Simulation summary

Formula	Symmetry	Method	Result
SrAl2TeO6	#15	r2SCAN shifted to the HSE06 gap	long-wavelength limit of the optical refractive index n_∞ 1.80; high-frequency dielectric constant 3.24; refractive index at 589 nm 1.83; long-wavelength refractive-index anisotropy 0.094; birefringence value (Δn) at λ = 589 nm 0.101; reciprocal dispersive power 36
Rb2Pa(BO3)2	#166	r2SCAN shifted to the HSE06 gap	long-wavelength limit of the optical refractive index n_∞ 1.70; high-frequency dielectric constant 2.89; refractive index at 589 nm 1.72; long-wavelength refractive-index anisotropy 0.068; birefringence value (Δn) at λ = 589 nm 0.071; reciprocal dispersive power 43
NaPm(SO4)2	#11	r2SCAN shifted to the HSE06 gap	long-wavelength limit of the optical refractive index n_∞ 1.63; high-frequency dielectric constant 2.65; refractive index at 589 nm 1.64; long-wavelength refractive-index anisotropy 0.057; birefringence value (Δn) at λ = 589 nm 0.060; reciprocal dispersive power 72
C11H11IN4O	P-1	r2SCAN+rVV10 shifted to the HSE06 gap	long-wavelength limit of the optical refractive index n_∞ 1.87; high-frequency dielectric constant 3.51; refractive index at 589 nm 1.96; long-wavelength refractive-index anisotropy 0.454; birefringence value (Δn) at λ = 589 nm 0.555; direct absorption edge (α = 1 μm⁻¹) 2.73 eV
EuPS3	P21/c	r2SCAN shifted to the HSE06 gap	long-wavelength limit of the optical refractive index n_∞ 2.26; high-frequency dielectric constant 5.09; refractive index at 589 nm 2.37; long-wavelength refractive-index anisotropy 0.055; birefringence value (Δn) at λ = 589 nm 0.056; reciprocal dispersive power 11
Ruddlesden-Popper K3Mn2F7	-	r2SCAN+U shifted to the HSE06 gap	long-wavelength limit of the optical refractive index n_∞ 1.45; high-frequency dielectric constant 2.10; refractive index at 589 nm 1.46; long-wavelength refractive-index anisotropy 0.002; birefringence value (Δn) at λ = 589 nm 0.002; reciprocal dispersive power 77
CoMnV4O12	#1	r2SCAN+U shifted to the HSE06 gap	long-wavelength limit of the optical refractive index n_∞ 2.16; high-frequency dielectric constant 4.66; refractive index at 589 nm 2.29; long-wavelength refractive-index anisotropy 0.164; birefringence value (Δn) at λ = 589 nm 0.232; reciprocal dispersive power 8.7
CaBi6V4O20	#2	r2SCAN shifted to the HSE06 gap	long-wavelength limit of the optical refractive index n_∞ 2.22; high-frequency dielectric constant 4.92; refractive index at 589 nm 2.30; long-wavelength refractive-index anisotropy 0.066; birefringence value (Δn) at λ = 589 nm 0.080; reciprocal dispersive power 21
CsCuScBr6	#1	r2SCAN+rVV10 shifted to the HSE06 gap	long-wavelength limit of the optical refractive index n_∞ 2.00; high-frequency dielectric constant 4.00; refractive index at 589 nm 2.52; long-wavelength refractive-index anisotropy 0.164; birefringence value (Δn) at λ = 589 nm 0.662; direct absorption edge (α = 1 μm⁻¹) 2.06 eV
Cs2Ca2BiAs	#99	r2SCAN shifted to the HSE06 gap + spin-orbit coupling	long-wavelength limit of the optical refractive index n_∞ 2.55; high-frequency dielectric constant 6.50; refractive index at 589 nm 3.21; long-wavelength refractive-index anisotropy 0.026; birefringence value (Δn) at λ = 589 nm 0.398; direct absorption edge (α = 1 μm⁻¹) 1.65 eV
LiAg2PS4	#121	r2SCAN shifted to the HSE06 gap	long-wavelength limit of the optical refractive index n_∞ 2.33; high-frequency dielectric constant 5.43; refractive index at 589 nm 2.46; long-wavelength refractive-index anisotropy 0.108; birefringence value (Δn) at λ = 589 nm 0.137; reciprocal dispersive power 13
EuInI3	Cmcm	r2SCAN+rVV10 shifted to the HSE06 gap	long-wavelength limit of the optical refractive index n_∞ 2.07; high-frequency dielectric constant 4.30; refractive index at 589 nm 2.16; long-wavelength refractive-index anisotropy 0.061; birefringence value (Δn) at λ = 589 nm 0.079; reciprocal dispersive power 15